At the EAM (force field) level, Co3PtAl2 (space group Cm) (remark: doubtful: it relaxed to a cell whose proportions differ from the given one's by over 8%) shows a bulk modulus B of 152 GPa.

At the hybrid DFT (HSE06) level, 9R-ZnS shows a bulk modulus B of 75 GPa. When ZnS (cubic, F-43m) is measured, the bulk modulus is 78 GPa (293 K, polycrystal average from single-crystal data).

At the PET-OMat-S (machine-learned potential) level, the titanium niobium antimonide TiNbSb (space group I4mm) shows a bulk modulus B of 132 GPa.

At the DFT-LDA level, RbTlZn2P2 (space group P-3m1) shows a bulk modulus B of 50 GPa.